Simulation summary

Calculations on a surface Hf atom (bonded to 6 O, and to S of the adsorbate; 1.8 Å below the adsorbate-free surface's top heavy atom) beside intact adsorbed MeSH on hydroxylated monoclinic HfO2(-111), with 2.3 terminal OH and 2.3 bridging OH per nm² (coverage 0.76 per nm²) with HSE06 ΔSCF on r2SCAN+rVV10 geometries (remark: its lab check passed, but had no case like this; its calibration, in a metal, may not carry over; less sure for a transition metal in a compound) yield a core-level Hf 4f7/2 binding energy (from the vacuum level of the adsorbate-free surface, calibrated to one measured line) of 21.43 eV.